hybrid DFT (HSE06) predicts that Ga2Au2CaSr (P-3m1) (-0.75% uniaxial strain along [1-100]) has a near-Fermi-level density of states (DOS, window half-width ≈ 0.2 eV) of 0.440 states/eV per atom, an energy relative to the unstrained structure of 0.325 meV per atom and a stress along the uniaxial loading direction (positive for tension) of -0.633 GPa. HISS predicts that RhAl (I41/amd) has a near-Fermi-level density of states (DOS, window half-width ≈ 0.2 eV) of 0.641 states/eV per atom and a ⟨v_F⟩ of 5.160 10⁵ m/s.